Formula	Space group	Case	Functional	Remark	log10 permeability in atoms/(m·s) at 100 °C	log10 permeability in atoms/(m·s) at 400 °C	log10 permeability in atoms/(m·s) at 800 °C
V (vanadium)	Im-3m	diffusion of interstitial fluorine, p(HF) = p(H2) = 1 bar, assuming a dilute solution and no compound formation	r2SCAN + harmonic transition-state theory	not checked against measurements; run without spin, though r2SCAN would give the crystal moments	4.8	10.5	13.2
Ti2CN	I41/amd	diffusion of interstitial chlorine, in its stable configuration Cl displaces C and occupies its site, along [001], where diffusion is fastest, Cl2 pressure of 1 bar, dilute limit assumed, compound formation neglected	r2SCAN + harmonic transition-state theory	not checked against measurements; the lowest interstitial has a host atom off its site, which may take a high barrier to reach; in the undisturbed crystal it would dissolve less, bind to vacancies much more strongly and perhaps move faster; the small cell strains the interstitial, raising its energy; the small cell strains the saddle, raising its energy; a lower path may have been missed; reaching this path from the most stable site may cost more	-130.8	-64.8	-34.2
Ru-Ti compound RuTi	Pm-3m	diffusion of interstitial fluorine, F2 pressure of 1 bar, dilute limit assumed, compound phases excluded	RPBE + harmonic transition-state theory on rescaled r2SCAN geometries and vibrations	not checked against measurements	-4.3	5.5	10.2
OsAl	Pm-3m	P migration by the interstitial mechanism, under 1 bar each of PH3 and H2, as if the solution stayed dilute and no compound formed	RPBE + harmonic transition-state theory on rescaled r2SCAN geometries and vibrations	not checked against measurements	-32.1	-7.4	4.1